A free-standing 1.09 nm thick (112) film of NbP (space group I41md) (10 atomic layers, unlike faces with the top one Nb-terminated, with 3.4 O atoms/nm² adsorbed in an ordered layer on the top face) was studied in RPBE on rescaled r2SCAN geometries (remark: this method missed its lab check on elements' work functions), where its work function (mean of the top and bottom faces) equals 4.46 eV.